lead zirconate titanate 50/50 (Pb$_2$ZrTiO$_6$) [P4mm], -2.4% biaxial strain in the (100) plane
functional: GGA-PBE
remark: doubtful
m$_e$*: 0.88 mₑ

InAlZnO$_4$ (indium aluminum zinc oxide) [R3m], -1% biaxial strain in the (0001) plane
functional: GGA-PBE
m$_e$*: 0.25 mₑ

MgLaLuSe$_4$ (magnesium lanthanum lutetium selenide) [I4mm]
functional: r2SCAN+rVV10
m$_e$*: 0.61 mₑ

GeC$_5$ [P3m1], +2.4% biaxial strain in the (0001) plane, other dimensions held
functional: DFT-LDA
remark: doubtful
m$_e$*: 0.43 mₑ